DFT results

formula	theory	remark	result
Ni$_{3}$Ge on top of zinc oxide (10$\bar{1}$0)	r2SCAN with HSE06 band edges	this method failed its lab check	Schottky barrier Φ$_{n}$ 0.00 eV; Schottky barrier Φ$_{p}$ 2.50 eV
indium monoselenide (0001) [P$\bar{6}$m2]/tin diselenide (0001) interface	r2SCAN+rVV10	-	separation work 0.27 J m-2; minimum interfacial distance 3.76 Å; dipole potential step across the interface 0.00 eV
potassium niobate/SrZr$_{x}$Ti$_{1-x}$O$_{3}$ (x = 0.75) interface (substrate: PrScO$_{3}$(001))	a dielectric-dependent hybrid + spin-orbit coupling	this method failed a lab check: barrier for electrons	electron barrier from KNbO$_{3}$ into SrZr$_{0.75}$Ti$_{0.25}$O$_{3}$ 1.584 eV
R-3m AgInO2(01-12) on P21/c La2SiO5(010)	r2SCAN+rVV10 with HSE06 band edges	-	hole barrier from AgInO$_{2}$ into La$_{2}$SiO$_{5}$ 1.44 eV; electron barrier from La$_{2}$SiO$_{5}$ into AgInO$_{2}$ -3.19 eV
tetragonal lead titanate (100) on top of indium antimonide (110)	r2SCAN+rVV10 with HSE06 band edges	-	hole barrier from PbTiO$_{3}$ into InSb -1.79 eV; electron barrier from InSb into PbTiO$_{3}$ 0.98 eV
cubic hafnium oxide (110) with a molybdenum diphosphide (111) overlayer	r2SCAN+rVV10 with HSE06 band edges	this method failed a lab check: a barrier's change between two metals on one substrate	Schottky barrier Φ$_{n}$ 2.00 eV; Schottky barrier Φ$_{p}$ 3.43 eV
film of beryllium(0001) on YLF(112)	r2SCAN+rVV10	-	interlayer distance at the interface 1.99 Å
indium phosphide/ZnSe$_{1-x}$Te$_{x}$ (x = 0.375) interface (substrate: InP(110))	HSE06 + spin-orbit coupling	-	hole barrier from InP into ZnSe$_{0.625}$Te$_{0.375}$ -0.040 eV; theoretical E$_{g}$(InP) 1.384 eV; theoretical E$_{g}$(ZnSe$_{0.625}$Te$_{0.375}$) 1.740 eV
HfSn on top of O-terminated diamond(001)	r2SCAN with HSE06 band edges	this method failed its lab check	Schottky barrier Φ$_{n}$ 2.91 eV; Schottky barrier Φ$_{p}$ 2.39 eV
film of Cu$_{3}$Au(111) on corundum-structured alumina(0001)	r2SCAN+rVV10	-	interlayer distance at the interface 2.04 Å
niobium arsenide (103)/tungsten carbide (10$\bar{1}$0) interface	r2SCAN+rVV10	-	separation work 2.43 J m-2; minimum interfacial distance 1.91 Å; contact potential difference V$_{CPD}$ -0.55 eV
tantalum(V) nitride (001) with a nickel monoaluminide (110) overlayer	r2SCAN+rVV10 with HSE06 band edges	this method failed a lab check: a barrier's change between two metals on one substrate	Schottky barrier Φ$_{n}$ 0.47 eV; Schottky barrier Φ$_{p}$ 1.76 eV
Al$_{0.75}$Ga$_{0.25}$P$_{0.6875}$Sb$_{0.3125}$/In$_{x}$Al$_{1-x}$P (x = 0.4375) interface (substrate: GaAs(001))	HSE06 + spin-orbit coupling	-	hole barrier from Al$_{0.75}$Ga$_{0.25}$P$_{0.6875}$Sb$_{0.3125}$ into In$_{0.4375}$Al$_{0.5625}$P 0.729 eV; theoretical E$_{g}$(Al$_{0.75}$Ga$_{0.25}$P$_{0.6875}$Sb$_{0.3125}$) 1.488 eV
β-(Al$_{x}$Ga$_{1-x}$)$_{2}$O$_{3}$ (x = 0.625)/β-Al$_{1.5}$In$_{0.25}$Ga$_{0.25}$O$_{3}$ interface (substrate: β-Al$_{1.5}$Ga$_{0.5}$O$_{3}$($\bar{2}$01))	a dielectric-dependent hybrid + spin-orbit coupling	-	electron barrier from β-Al$_{1.25}$Ga$_{0.75}$O$_{3}$ into β-Al$_{1.5}$In$_{0.25}$Ga$_{0.25}$O$_{3}$ -0.116 eV; theoretical E$_{g}$(β-Al$_{1.25}$Ga$_{0.75}$O$_{3}$) 6.748 eV; theoretical E$_{g}$(β-Al$_{1.5}$In$_{0.25}$Ga$_{0.25}$O$_{3}$) 6.411 eV
AlInN$_{2}$(010) [wurtzite (10-10)]/SrZrN$_{2}$(10$\bar{1}$4) interface	r2SCAN+rVV10	-	separation work 1.29 J m-2; minimum interfacial distance 2.28 Å; dipole potential step across the interface 1.91 eV
film of nickel monoaluminide (110) on TiO2-terminated strontium titanate (001)	r2SCAN+rVV10	this method failed a lab check: a work of adhesion's change between two substrates	ideal work of separation (W$_{sep}$) 1.41 J m-2; work of adhesion (capped at twice the metal surface energy) 1.41 J m-2; contact angle 107 °